First-principles data

[PBEsol ΔSCF on r2SCAN+rVV10 geometries] (101)-oriented α-cristobalite SiO2 with a single-silanol surface concentration of 4.9 × 10¹⁴ cm⁻², surface O atom (bonded to H, and to Si of the adsorbate; accepting an H bond from O, donating an H bond to O; 0.9 Å above the adsorbate-free surface's top heavy atom) beside reacted SiH2 (turned into H3OSi (with OH from the slab, on Si)), adsorbate coverage of 0.61 per nm² (remark: its lab check passed, but had no case like this; other products may be lower): O 1s core-level binding energy (CLBE, from the surface's pre-adsorption vacuum level, aligned to one measured peak) = 538.16 eV, ΔBE(O 1s) vs. the substrate peak = 0.22 eV